Titanium replacing zirconium (Ti_Zr) in ZrN [Fm-3m] was studied in RPBE on r2SCAN geometries (remark: not checked against measurements), where its dissolution energy of Ti with elemental bulk Ti and Zr as reference states equals 0.41 eV. an adlayer of acac on Ni-terminated δ-Ni2Si(100) (axes b < a < c) (1.05 nm² cell, acac: acetylacetonate) was studied in rev-vdW-DF2, where its eΦ at an adsorbate coverage of 3.8 per nm² equals 3.09 eV and its average Bader charge per adsorbate at a coverage of 3.8 nm⁻² equals -0.69 e. An In atom (bonded to 6 O; to 5 O without the defect; 3.59 Å from the defect) at interstitial H (charge -1; as H on metal; nearest metals In at 1.8 Å, Zn at 2.0 Å, Ga at 2.9 Å, Ga at 3.0 Å and Ga at 3.2 Å) in non-crystalline InGaZnO4 was studied in r2SCAN (remark: such values missed their lab check, which had only other elements; a learned potential made the glass; usually not the lowest form at this charge; includes a lasting rearrangement of the glass), where its ¹¹⁵In C_Q equals -286 MHz and its quadrupolar asymmetry parameter η_Q equals 0.56. removal of one neutral CO fragment from the free GeCl2(CO)⁻ ion to leave GeCl2⁻ was studied in ωB97M-V//ωB97X-D3(BJ) (remark: not checked against measurements), where its reaction energy for dissociation at 0 K equals 0.01 eV. the reaction Rh(C2H4)2(Cp)* + O* → Rh(cyclo[CCHCHCHCH])(C2H4)2* + OH* on Rh(211) was studied in RPBE//rev-vdW-DF2, where its E_TS − E_IS, with the reactants adsorbed separately as the initial state equals 1.76 eV. Within r2SCAN+rVV10, the reaction Ru(dmbd)(CO)3 → Ru(dmbd)(CO)2* + CO (Ru(dmbd)(CO)3 = tricarbonyl(2,3-dimethylbutadiene)ruthenium) at a full inhibitor layer of acetic acid (bound by AcOH + NH2* → C2H3O2* + NH3; 4.3 per nm²) on non-crystalline Si3N4 with 4.3 surface NH2 and 4.3 surface NH per square nanometer (supercell area of 1.16 nm²) (remark: a spectator ligand has slipped on or left its metal; one patch of a glass that a learned potential made; the slab has a lower form) is found to have an atoms-in-molecules (AIM) charge of the reacting N atom at the transition state of -1.88 e, an atoms-in-molecules (AIM) charge of the reacting Ru atom at the transition state of 0.88 e and an atoms-in-molecules (AIM) charge of the reacting C atom at the transition state of 1.15 e. Within transition-state theory on HSE06-D3(BJ)//r2SCAN+rVV10 with a ωB97M-V cluster correction, the etch step H2O2(g) → H2O (near the surface, with no covalent bond to it) + O (on its neighbour Si and the site's own Si), with the surface's Si-Si (the named bond) parted (the first reaction of H2O2 near the Si-Si back bond of (*Si)2SiF2; once the site has reacted with 1 HF) on Si(111) with one H on each top Si atom (cell area 1.15 nm²) (remark: r2SCAN+rVV10 missed its lab check on barriers; another bond may react more easily) is found to have a log10 of the rate per empty site in s⁻¹ for gas-phase reactant at 1 Torr crossing the barrier at 25 °C of -8.4, a log10 of the rate per empty site in s⁻¹ for gas-phase reactant at 1 Torr crossing the barrier at 250 °C of -4.2, a log10 of the rate per empty site in s⁻¹ for gas-phase reactant at 1 Torr crossing the barrier at 600 °C of -1.7, a log10 of the kinetic constant in s⁻¹ for the adsorbed molecule passing over the barrier at 25 °C of -2.5, a log10 of the kinetic constant in s⁻¹ for the adsorbed molecule passing over the barrier at 250 °C of 3.5 and a log10 of the kinetic constant in s⁻¹ for the adsorbed molecule passing over the barrier at 600 °C of 6.7. Within r2SCAN+rVV10, OH adsorbed on the clean La2O3(0001) surface of the hexagonal phase (molecular adsorption, coverage 0.83 nm⁻²) (remark: not checked against measurements) is found to have an E_ad (negative values indicate attraction to the surface) of -1.57 eV. Within HSE06 on r2SCAN geometries, a Ga atom (bonded to 4 O; 3.18 Å from the defect) at an O vacancy holding two H (charge +2; as one H on metal and a hydroxyl; the missing O was bonded to 4 Zn; nearest metals Zn at 2.1 Å, Zn at 2.2 Å, Zn at 2.3 Å, Zn at 2.8 Å and Zn at 3.7 Å) in amorphous ternary oxide containing gallium and zinc in a mole ratio of 1 to 5 (remark: such values missed their lab check; a learned potential made the glass) is found to have a ⁷¹Ga quadrupole coupling constant (C_Q) of 9.3 MHz. Within rev-vdW-DF2, the reaction Ir(Me-amd)(CO)* → Ir(CO)* + Me-amd* on Al/Ir-terminated IrAl(110) (Me-amd: N,N'-dimethylacetamidinate) is found to have a breaking Ir-N bond distance at the TS of 2.89 angstrom, an abs(ν_imag) at the TS, rigid slab of 136 cm⁻¹, a net Bader charge on the adsorbate in the activated complex of -1.40 e and an E_ZPE(TS) − E_ZPE(IS) of -0.02 eV. Within PBEsol, Ruddlesden-Popper Sr2TiO4 ((001) film at +1% biaxial strain, space group I4/mmm, the ideal Ruddlesden-Popper cell's axes a ≤ b, single domain at 0 K and fixed strain) (remark: the same calculation in r2SCAN+rVV10 missed its lab check) is found to have a directionally averaged static relative permittivity ε_r of 136, a static dielectric constant perpendicular to the film of 18.8, a static dielectric constant along a of 194, a static permittivity ε_b of 194 and a static ε_r along c of 18.8. Molybdenum at an interstitial site (Mo_i) in 3C-SiC [F-43m] was studied in G0W0 from r2SCAN + r2SCAN relaxation energies (remark: a lower state may be missing; less sure for a partly filled d or f shell; an unsure finite-size correction; not converged with the cell's size; not checked against measurements), where its (3+/2+) thermodynamic transition level above the valence band edge equals 0.68 eV. Within HSE06 on r2SCAN+rVV10 geometries, planar-constrained hexagonal h-Al0.83Sc0.17N with 8.33% of the cations replaced by Y (cell and ions relaxed to zero stress, single Al36Sc8Y4N48 SQS cell) (remark: not checked against measurements) is found to have an energy relative to the wurtzite-type (B4) structure of 148.6 meV per formula unit. Within transition-state theory on HSE06-D3(BJ)//r2SCAN+rVV10, tetrakis(dimethylamido)hafnium adsorbed on a full inhibitor layer of trimethoxy(propyl)silane (bound by Si(nPr)(OMe)3 + H* → SiC5H13O2* + CH4O; 2.3 per nm²), less one molecule per cell, on hydroxylated m-ZrO2(-111) surface (4.5 bridging OH/nm²) (supercell area of 1.33 nm²) (remark: not checked against measurements; with estimated vibrations) is found to have an Arrhenius activation energy E_a,des for desorption of the intact molecule, T = 250 °C of 2.36 eV, a lg(k_des/s⁻¹), molecular desorption, T = 150 °C of -2.9, a lg(k_des/s⁻¹), molecular desorption, T = 250 °C of 2.4 and a lg(k_des/s⁻¹), molecular desorption, T = 350 °C of 6.1. Within r2SCAN+rVV10, a free-standing (100)-cut membrane of rutile-structured SnO2 (P42/mnm) comprising 6 cationic layers (2×1 cell, with 1 × (O replaced by 2 Cl) on each face per 30 Å² cell) (remark: not checked against measurements) is found to have a mean Bader charge of the cations in cation layer 1, counted inward from the surface and averaged over the two faces of 2.40 e, a mean Bader charge of the cations in cation layer 2, counted inward from the surface and averaged over the two faces of 2.59 e and a mean Bader charge of the cations in cation layer 3, counted inward from the surface and averaged over the two faces of 2.60 e. Within r2SCAN ΔSCF on r2SCAN+rVV10 geometries, an O atom (in C2H5O3Zn; bonded to C and O) of the adsorbed product of the step O-ZnEt* + O3 → O-Zn(OOOEt)* (earlier: ZnEt2 binds at O-H and loses Et as C2H6) on hydroxylated w-ZnO(0001) with a bridging OH coverage of 5.6 nm⁻² (θ = 0.92 nm⁻²) (remark: its lab check passed, but had no case like this; the slab has an unscreened polarization field; the slab's own field lowers the top's lines by roughly 0.2 eV against the substrate's; the product may have lower forms) is found to have an initial-state contribution to the O 1s core-level shift relative to the substrate peak of 2.13 eV. Within r2SCAN, an In atom (bonded to 4 O and 1 H; to 5 O without the defect; 1.86 Å from the defect) at an O vacancy holding one H (charge +1; as H on metal; the missing O was bonded to 1 In and 3 Zn; nearest metals Zn at 1.9 Å, In at 2.1 Å, Zn at 2.3 Å, Zn at 2.8 Å and Zn at 3.2 Å) in amorphous In-Zn oxide (In:Zn = 1:3) (remark: not checked against measurements; a learned potential made the glass; without the cell's charged background, about 0.2 eV higher per unit of positive charge; with the core hole its sign may differ) is found to have an In 1s binding energy shift without final-state effects, relative to the In average in the defect-free film of 0.48 eV and an initial-state contribution to the In 1s binding energy shift, referenced to the same atom with no defect present of 0.38 eV. Within r2SCAN+rVV10, SiH2(NMe2)2 adsorbed on bare CoSi2(111), ending in a Si-Co-Si trilayer (molecular adsorption, coverage 0.91 nm⁻²) (remark: partly dissociated, with a bond stretched by over 18%) is found to have a net charge of the adsorbed species by Bader partitioning of -0.84 e and a work function change upon adsorption of -1.29 eV. an additional rhodium atom in the amorphous Hf41Si11N48 matrix (inserted into the largest voids, then relaxed, average over sites) was studied in r2SCAN (remark: a learned potential made the glass), where its net atomic charge of Rh at its resting site from Bader analysis equals -0.94 e, its Bader volume of Rh at rest equals 21.9 Å3, its local magnetic moment of Rh in the relaxed position equals 0.0 μB and its d_NN of Rh at its relaxed site equals 2.20 angstrom. Within PBE0-D3(BJ)//ωB97X-D3(BJ), the gas-phase dissociation HNCO → HNC + O (parent molecule: isocyanic acid) (remark: not checked against measurements) is found to have a dissociation energy at 0 K of 6.00 eV. an intermediate of the gas-phase ligand exchange Ru(EtCp)2 + AlH3 → RuH(EtCp) + AlH2(EtCp) (on the singlet surface, new bonds made with the old ones still present) was studied in PBE0-D3(BJ)//ωB97X-D3(BJ) (remark: not checked against measurements), where its enthalpy change from the free reactants at 298 K equals -35.7 kJ mol⁻¹. Within r2SCAN on r2SCAN+rVV10 geometries, a surface Si atom (bonded to 3 Ge, and to C of the adsorbate; 0.4 Å below the adsorbate-free surface's top heavy atom) beside reacted AlEt3 (split into C4H10Al (on Ge) and C2H5 (on Si)) on bare Si0.5Ge0.5(100), with buckled dimers (p(2×2)) (coverage 0.82 per nm²) (remark: one random arrangement of the alloy; other products may be lower) is found to have an initial-state Bader charge of Si (no core hole) of 1.02 e and a final-state Bader charge of Si, including the core-hole charge of -0.02 e. the reaction AlF2* → AlF* + F* on Al/Rh-terminated RhAl(110) was studied in harmonic transition-state theory on r2SCAN+rVV10//rev-vdW-DF2 (remark: the same calculation in rev-vdW-DF2 missed its lab check on barriers), where its log₁₀ of the forward rate constant k_f (s⁻¹) at 200 °C equals 2.9, its log₁₀ of the forward rate constant k_f (s⁻¹) at 300 °C equals 4.7, its log₁₀ of the forward rate constant k_f (s⁻¹) at 400 °C equals 6.0 and its log10 of the backward rate constant in site⁻¹ s⁻¹ at 300 °C and unit coverages equals 9.9. The reaction [C2H3O2]* + MoF6 → F* + [C2H3O2]MoF5* at a full inhibitor layer of acetic acid (bound by AcOH → C2H3O2* + ½ H2; 5.6 per nm²) on bare TiN(100) (1.78 nm² cell) was studied in rev-vdW-DF2//r2SCAN+rVV10 (remark: not checked against measurements), where its reaction energy before product desorption, relative to the separated reactants equals -1.14 eV.